Computed values

Calculations on Na6AsPS8 (Pm) with PET-MAD-S 1.6 (machine-learned potential) yield a formation energy per atom of -1.0 eV per atom. With DFT-PBEsol, we obtain for K2ZnZrS4 (P2/m) a formation energy per atom of -1.3 eV per atom. Calculations on HfWMo2Te8 (C2) with r2SCAN+rVV10 yield a formation energy per atom of -0.3 eV per atom. With PET-OMat-S (machine-learned potential), we obtain for Rh3Sn (P63/mmc) a formation energy per atom of -0.2 eV per atom. Calculations on ordered Zn0.8Hg0.2O (I4/m) with DFT (LDA) yield a formation energy per atom of -1.5 eV per atom. With DFT (LDA), we obtain for BaHf2As2 (I4/mmm) a formation energy per atom of -0.9 eV per atom. Calculations on ordered AlP0.25As0.75 (Pmm2) with PET-MAD-S 1.6 (machine-learned potential) yield a formation energy per atom of -0.6 eV per atom. With SevenNet-0 (machine-learned potential), we obtain for TiAgZn (P-6m2) a formation energy per atom of -0.1 eV per atom. Calculations on CrPt4 (I4/m) with MS0 (remark: not the ground state; doubtful: it includes the strain energy of another functional's geometry) yield a formation energy per atom of -0.2 eV per atom. With rev-vdW-DF2, we obtain for CsKAuSb (P21/m) a formation energy per atom of -0.5 eV per atom. Calculations on Lu6SeS12 (R-3) with DFT-r2SCAN yield a formation energy per atom of -1.7 eV per atom. With DFT-PBEsol, we obtain for InGa2Al2Sb5 (Imm2) a formation energy per atom of -0.1 eV per atom. Calculations on ScTaP (P4/nmm) with rVV10 (remark: doubtful: it includes the strain energy of another functional's geometry) yield a formation energy per atom of -0.8 eV per atom. Calculations on BaAg2GaSn (Imm2) with DFT-r2SCAN yield a formation energy per atom of -0.4 eV per atom. With DFT-r2SCAN, we obtain for K3AgBr2 (I4/mmm) a formation energy per atom of -1.3 eV per atom. With AM05, we obtain for ordered Ti3RuZn1.5Cd0.5 (I4mm) (remark: doubtful: it includes the strain energy of another functional's geometry) a formation energy per atom of -0.3 eV per atom. With DFT-HSE06, we obtain for NaAgYInI6 (R3) a formation energy per atom of -1.2 eV per atom. Calculations on Au2O3 (Fdd2) with WC yield a formation energy per atom of -0.1 eV per atom. Experimentally, Au2O3 (Fdd2) has a formation enthalpy of -13 kJ/mol. Calculations on SrRu2GeAs (I4mm) with DFT-PBEsol yield a formation energy per atom of -0.6 eV per atom. With DFT-HSE06, we obtain for CuIn3P2S2 (P-4m2) a formation energy per atom of -0.5 eV per atom. With DFT-HSE06, we obtain for Ba2SH2 (P-3m1) a formation energy per atom of -1.3 eV per atom. Calculations on ordered Ta0.5Nb0.5As (Pc) with DFT-HSE06 yield a formation energy per atom of -0.8 eV per atom. Calculations on Ag2GeTe3 (Imm2) with MS-B86bl (remark: doubtful: it includes the strain energy of another functional's geometry) yield a formation energy per atom of -0.1 eV per atom. With BLYP, we obtain for AgSbSe2S (Cmc21) (remark: doubtful: it includes the strain energy of another functional's geometry) a formation energy per atom of 0.0 eV per atom. Calculations on LiAg2Sc3O6 (C2/m) with AM05 (remark: doubtful: it includes the strain energy of another functional's geometry) yield a formation energy per atom of -2.6 eV per atom. With WC, we obtain for Mg2YNbO6 (R3) (remark: doubtful: it includes the strain energy of another functional's geometry) a formation energy per atom of -3.1 eV per atom. With GAM, we obtain for MgPdCuGa (F-43m) a formation energy per atom of -0.5 eV per atom. With r2SCAN+D3(BJ)-ATM, we obtain for ordered BaSn0.5Ge0.5O3 (P21) (remark: doubtful: it includes the strain energy of another functional's geometry) a formation energy per atom of -2.4 eV per atom. Calculations on RuIr3 (Pmmm) with DFT-r2SCAN yield a formation energy per atom of 0.0 eV per atom. With PBEsol+D3(BJ), we obtain for ordered CsCaAs0.5P0.5 (P4mm) a formation energy per atom of -0.9 eV per atom. With RPA@r2SCAN, we obtain for KNO2 (Amm2) a formation energy per atom of -1.0 eV per atom. Measurements on KNO2 (rhombic) find a formation enthalpy of -88.39 kcal/mol (298 K). Calculations on Rb2MgSiTe4 (I-42m) with DFT-r2SCAN yield a formation energy per atom of -0.9 eV per atom.